| compound | system | method | nearest-neighbour C_ads–Ir_surf distance [angstrom] | longest intra-adsorbate C-H bond length [angstrom] | intra-adsorbate C–C bond length [angstrom] |
|---|---|---|---|---|---|
| C2H5 adsorbed on Ir(111) precovered with 2.5 Me-amd per nm² | 1.61 nm² cell, Me-amd: N,N'-dimethylacetamidinate | rev-vdW-DF2 | 2.13 | 1.11 | 1.52 |